Compound & System & Method & Remark & ¹⁷O QCC (C_Q) [MHz] & EFG tensor asymmetry \\
\hline
low-density amorphous InGaZnO$_4$ (5.53 g/cm³) & O atom (of a hydroxyl; neighbours Ga at 1.95 Å (which has 4 O), Zn at 2.19 Å (4 O), In at 2.39 Å (6 O); H at 0.972 Å; 0.97 Å from the defect) at interstitial H (charge -1; as a hydroxyl; nearest metals In at 2.5 Å, Ga at 2.5 Å, Ga at 2.6 Å, Zn at 2.6 Å and In at 3.1 Å) & HSE06 on r2SCAN geometries & such values missed their lab check; a learned potential made the glass; metals trap two of the electrons, and in HSE06 such forms are almost never as stable as charge +1; includes a lasting rearrangement of the glass & -5.97 & 0.35 \\